crystal	system	functional	remark	adsorption energy before reaction, E(adsorbed) − E(separated) [eV]	energy change on going from the separated reactants to the separated products [eV]	E_rxn at the most stable site found (separated products vs. separated reactants) [eV]	reaction energy from separated reactants to adsorbed products, before desorption [eV]	energy cost of desorbing the gaseous product from the surface [eV]
α-cristobalite SiO2(101) with 4.9 Q3 silanols (single Si-OH) per nm²	reaction O-Co(iPr-amd)* + N2H4 → O-Co(NHNH2)* + HiPr-amd (co-reactant's ligand exchange; following O-H* + Co(iPr-amd)2 → O-Co(iPr-amd)* + HiPr-amd; the grafted Co is bonded to one O and one OH of the surface; iPr-amd = N,N'-diisopropylacetamidinato), A = 1.63 nm² per surface cell	RPBE//r2SCAN+rVV10	not checked against measurements; the reference surface isn't in its lowest form; the reference surface relaxed to a lower form	-0.52	-0.26	-0.18	-0.48	0.22